| crystal | space group | case | theory | remark | result |
|---|---|---|---|---|---|
| argutite (GeO2) | - | Ir_Ge, 1 in 8 | HSE06 hybrid DFT | - | calculated energy of the lowest unoccupied state relative to the highest occupied state 1.655 eV; net spin magnetization integrated over the cell 1 μ_B; largest atomic spin magnetic moment 0.574 μ_B |
| BrCl5Cs2Ge | I4mm | Te_Br, 1 in 4 | r2SCAN0 | - | calculated energy of the lowest unoccupied state relative to the highest occupied state 2.314 eV; net spin magnetization integrated over the cell 1 μ_B; largest atomic spin magnetic moment 0.646 μ_B |
| Al2GaInN4 | Amm2 | Vac_In^×, 32-atom cell | B3LYP | - | calculated energy of the lowest unoccupied state relative to the highest occupied state 1.165 eV; net spin magnetization integrated over the cell 3 μ_B; largest atomic spin magnetic moment 0.544 μ_B |
| ZrIBr2 | Amm2 | neutral Br vacancy (site 1 of 3), 32-atom cell | DFT-LDA | - | calculated energy of the lowest unoccupied state relative to the highest occupied state 0.000 eV |
| FeZn4Zr | F-43m | Cr_Fe, 1 in 4 | HSE06 hybrid DFT | doubtful: the moment doesn't fit the electron count, so bands are partly filled on this k-mesh | calculated energy of the lowest unoccupied state relative to the highest occupied state 0.000 eV; net spin magnetization integrated over the cell 5.5 μ_B; largest atomic spin magnetic moment 3.333 μ_B |
| Mg2O4Ti | P4122 | Bi_Mg (6-fold site), 1 in 8 | RS-DDH | - | calculated energy of the lowest unoccupied state relative to the highest occupied state 2.401 eV; net spin magnetization integrated over the cell 1 μ_B; largest atomic spin magnetic moment 0.822 μ_B |
| In3GaAs4 | P-4m2 | neutral As interstitial, 32-atom cell | r2SCAN meta-GGA | doubtful: the moment doesn't fit the electron count, so bands are partly filled on this k-mesh | calculated energy of the lowest unoccupied state relative to the highest occupied state 0.000 eV |
| SrSi2-type BaSi2 | - | - | PBEsol+D3(BJ) | - | calculated energy of the lowest unoccupied state relative to the highest occupied state 0.000 eV |
| Cd3Hg4Te7 | Cm | Ag_Hg (site 2 of 4), 1 in 8 | mBEEF | - | calculated energy of the lowest unoccupied state relative to the highest occupied state 0.000 eV |
| Br5ClHfRb2 | I4mm | Vac_Rb^×, 36-atom cell | r2SCAN meta-GGA | doubtful: the cell's symmetry or starting geometry may have kept it from a lower structure | calculated energy of the lowest unoccupied state relative to the highest occupied state 0.000 eV |
| zinc-blende InSb | F-43m | Rh substituting for In, 1 in 16 | GGA-PBEsol | - | calculated energy of the lowest unoccupied state relative to the highest occupied state 0.000 eV |
| Zn2Si2PAs3 | C2 | S substituting for P, 1 in 4 | HSE06 hybrid DFT | - | calculated energy of the lowest unoccupied state relative to the highest occupied state 0.000 eV |
| stannite Cu2SiTe4Zn | - | Sn_Cu, 1 in 8 | HSE06 hybrid DFT | - | calculated energy of the lowest unoccupied state relative to the highest occupied state 0.000 eV |
| Te3Tl2 | C2/m | Sb_Te (4-fold site), 1 in 18 | HSE06 hybrid DFT | - | calculated energy of the lowest unoccupied state relative to the highest occupied state 0.000 eV |
| Br2Cl4PdTl2 | I4/mmm | - | WC | - | calculated energy of the lowest unoccupied state relative to the highest occupied state 0.195 eV |
| MgLa2SiO6 | I4/m | Au substituting for Mg, 1 in 4 | MGGAC | - | calculated energy of the lowest unoccupied state relative to the highest occupied state 1.445 eV |
| Al2MgSe4 | - | Ge_Al in a sheet, 1 in 8 | HSE06 hybrid DFT | - | calculated energy of the lowest unoccupied state relative to the highest occupied state 0.000 eV |
| CoF4Mg | Cmmm | O_F (next to 1 Co and 2 Mg), under +1% of biaxial strain in the (001) plane ({001} on the underlying tetragonal axes), 12.5% O | HSE06 hybrid DFT | - | calculated energy of the lowest unoccupied state relative to the highest occupied state 2.795 eV; net spin magnetization integrated over the cell 7 μ_B |
| Pd2TlSe3 | P-3m1 | Cd substituting for Tl, 1 in 6 | HSE06 hybrid DFT | - | calculated energy of the lowest unoccupied state relative to the highest occupied state 0.000 eV |
| BaNiO3 | P63mc | Cr_Ni, 1 in 6 | GW (G0W0 from r2SCAN) | - | calculated energy of the lowest unoccupied state relative to the highest occupied state 1.708 eV |
| thortveitite-type O7Si2Y2 | - | Mn_Si, 1 in 6 | GGA-PBEsol | - | calculated energy of the lowest unoccupied state relative to the highest occupied state 0.499 eV |
| AtLaNiO6 | P312 | - | DFT-LDA | - | calculated energy of the lowest unoccupied state relative to the highest occupied state 0.115 eV |
| tetragonal BaO4W | - | Cd_W, 1 in 8 | HSE06 hybrid DFT | - | calculated energy of the lowest unoccupied state relative to the highest occupied state 3.104 eV; net spin magnetization integrated over the cell 4 μ_B; largest atomic spin magnetic moment 0.872 μ_B |
| BGa3P4 | Amm2 | P_i^×, 32-atom cell | HSE06 hybrid DFT | doubtful: the moment doesn't fit the electron count, so bands are partly filled on this k-mesh | calculated energy of the lowest unoccupied state relative to the highest occupied state 0.000 eV; net spin magnetization integrated over the cell 0.750 μ_B; largest atomic spin magnetic moment 0.115 μ_B |
| As2GaIn | C222 | In_As^× (site 2 of 2), 24-atom cell | GGA-PBEsol | - | calculated energy of the lowest unoccupied state relative to the highest occupied state 0.000 eV |
| Ba3Nb2O9Sr | P-3m1 | Cs_Ba (12-fold site), 1 in 9 | DSH | doubtful: the k-mesh, or the interpolation on it, may be too coarse | calculated energy of the lowest unoccupied state relative to the highest occupied state 0.464 eV |
| Ga7PAs2Sb4 | Cm | S substituting for As (site 2 of 2), 1 in 6 | GGA-PBEsol | - | calculated energy of the lowest unoccupied state relative to the highest occupied state 0.000 eV |
| In8P4As3Sb | P3m1 | Ge substituting for As (site 3 of 3), 1 in 9 | HSE06 hybrid DFT | - | calculated energy of the lowest unoccupied state relative to the highest occupied state 0.000 eV |
| Ba2SrCl6 | P-62m | S substituting for Cl (12-fold site), 1 in 36 | DD-RSH-CAM | - | calculated energy of the lowest unoccupied state relative to the highest occupied state 3.876 eV; net spin magnetization integrated over the cell 1 μ_B |
| MgPb2S2Se | I4/mmm | P_Se, 1 in 5 | HSE06 hybrid DFT | - | calculated energy of the lowest unoccupied state relative to the highest occupied state 0.000 eV |
| Fr2Na3Br5 | C2/m | neutral O interstitial, 30-atom cell | HISS | - | calculated energy of the lowest unoccupied state relative to the highest occupied state 3.403 eV; net spin magnetization integrated over the cell 2 μ_B; largest atomic spin magnetic moment 1.619 μ_B |
| In4NP3 | P3m1 | Vac_P^× (site 1 of 3), 32-atom cell | r2SCAN+D4 | - | calculated energy of the lowest unoccupied state relative to the highest occupied state 0.000 eV |